Simulation summary

## gamma-Fe2O6W
r²SCAN+U results
high-frequency edge of the phonon DOS: 848 cm^-1
mean phonon frequency: 377 cm^-1
Debye temperature ΘD based on the mean phonon frequency ⟨ω⟩: 724 K
maximum phonon gap: 22 cm^-1
zero-point energy (ZPE): 70.2 meV/atom
cv at 298 K: 0.429 J/g·K